| crystal | symmetry | system | functional | remark | formation energy E$_{f}$ [eV] |
|---|---|---|---|---|---|
| 2H-niobium ditelluride | #194 | neutral interstitial tellurium, 24-atom supercell, Te-rich conditions | r2SCAN+D3(BJ) | - | 2.0 |
| MgHfO3 | R-3 | neutral Xe interstitial, 70-atom cell, from the pure elements | SevenNet-0 (machine-learned potential) | - | 11.1 |
| Mg3Y3PtCuAl | P3 | neutral Y interstitial, 27-atom cell, from the pure elements | PBEsol | - | 2.9 |
| tetragonal Ti$_{5}$Ge$_{2}$Sb | #140 | neutral antimony vacancy, 32-atom supercell, elemental reference states | r2SCAN+SOC | doubtful: it includes the strain energy of another functional's geometry | 5.1 |
| Sn2Ge3S2Se3 | Cm | neutral Sn vacancy (next to 2 S and 4 Se), 50-atom cell, from the pure elements | SevenNet-l3i5 (machine-learned potential) | doubtful: it relaxed to a cell whose proportions differ from the given one's by over 8% | 0.4 |
| β-Mn-type Co$_{2}$Mo$_{3}$N | - | neutral molybdenum vacancy, 24-atom supercell, elemental reference states | PBEsol | - | 2.6 |
| SnGe4S2Te3 | Cm | neutral Te vacancy (site 2 of 3), 30-atom cell, from the pure elements | revTPSS | doubtful: it includes the strain energy of another functional's geometry | 1.5 |
| trigonal ScTeI | #156 | neutral tellurium vacancy, 27-atom supercell, elemental reference states | HSE06+D3(BJ) | doubtful: it includes the strain energy of another functional's geometry | 4.3 |